{"compound": "isolated slab with 6 metal-atom layers built from bulk antipolar Pbca Hf0.5Zr0.5O2 in the (001) orientation", "system": "hkl relative to a 10.0 Å × 5.2 Å × 5.1 Å cell, alternating Hf and Zr cation planes, each surface covered with 5 H2O per 53 Å² cell", "method": "one-shot HSE06 on r2SCAN+rVV10 orbitals and geometries", "remark": "not checked against measurements; some molecules are loosely bound and turn easily; sensitive to the arrangement of H; the k-mesh can miss a band edge", "mean ionization potential (IP) of the top and bottom surfaces [eV]": 7.33, "electron affinity averaged over both surfaces [eV]": 1.52, "calculated band gap (counting any surface states) [eV]": 5.8}